DFT results

Rh-Cd compound Rh₂Cd₅ (Pbam), neutral interstitial Ar atom (Arᵢ), 28-atom cell
functional: rev-vdW-DF2
mean density of states in a window of roughly ±0.4 eV centred on E_F: 0.383 states/eV per atom

Ru-Pt-Pd compound RuPt₅Pd₄ (P4/mmm), (110) surface, 5.8 Å film
functional: r²SCAN
theoretical VBM–CBM gap: 0.00 eV

potassium sodium iodide (K₂NaI₃) (Immm)
functional: HSE
E_f: -1.60 eV atom⁻¹

Mn2AlO6 (P-31m)
functional: r²SCAN+rVV10
cell volume per atom: 8.9 Å³ per atom

BaZrGeO5 (C2/c), Al substituting for Ge, 1 in 4
functional: HSE
lattice parameter along the a axis: 7.129 Å
unit-cell edge length b: 9.565 Å
unit-cell parameter c: 7.742 Å
doped-site bond distance d_avg, averaged over the 4 nearest neighbours: 1.786 Å
lattice volume change on a per-atom basis: 0.747 %

Zr-W-Cr compound Zr₂WCr₃ (R3̄m)
functional: TM
mean density of states in a window of roughly ±0.4 eV centred on E_F: 0.756 states/eV per atom

HfMoCN (P31m), W substituting for Mo (3-fold site), 1 in 9
functional: r²SCAN
substitutional energy: 0.12 eV

ordered Mg₀.₂₅Cd₀.₂₅Zn₀.₅O (P4̄2m), neutral antisite Cd on the Zn sublattice (CdZn), 32-atom cell, from the pure elements
functional: DFT-LDA
remark: doubtful: it includes the strain energy of another functional's geometry
E_f: 0.98 eV

strontium tin sulfide (SrSnS₂) (Cm), (010) surface, 8.8 Å film
functional: optB86b-vdW
EA: 2.87 eV

MnO2, (001) film, about 10 Å thick
functional: r²SCAN
remark: not the ground state
magnetization M: 1.00 μB per atom

Co-Pd-Ni compound Co₃PdNi₃ (I4mm), (100) surface, 3.8 Å film
functional: GGA-PBEsol
surface energy per unit area: 2.56 J m⁻²

SrMgAu2Ge2 (C2/m), Li substituting for Au, 1 in 8
functional: DFT-LDA
remark: doubtful
mean density of states in a window of roughly ±0.4 eV centred on E_F: 0.401 states/eV per atom

ZnGeO₃(001) (Pnma), 10.0 Å film
functional: DFT-LDA
EA: 5.73 eV

Pb8Mg2Te5SSe4 (Amm2)
functional: GGA-PBEsol
remark: doubtful: the cell and its end members may not have kept one structure
Pb₄MgS₃Se₂–Pb₄MgTe₃Se₂ mixing energy (I4mm endmembers as reference): 18.83 meV/atom

ordered PtS₀.₂₅Se₁.₅Te₀.₂₅ (P1), Sb atom occupying a S lattice site (SbS), 1 in 4
functional: SevenNet-0 (machine-learned potential)
remark: doubtful: it includes the strain energy of another functional's geometry
substitutional energy: -0.37 eV

hafnium copper germanide (HfCuGe₂) (P4/nmm), (100) surface, 9.4 Å film
functional: r²SCAN+SOC
work function Φ: 4.50 eV